{"formula": "LaAu", "sg": "#194", "xc": "hybrid DFT (HSE06)", "density of states within about 0.2 eV of the Fermi level [states/eV per atom]": 0.814, "mean Fermi velocity [10⁵ m/s]": 3.368}
{"formula": "LiAgAl₂Sn₂Se₈", "sg": "#44", "xc": "DFT (PBEsol)", "calculated band gap [eV]": 0.18}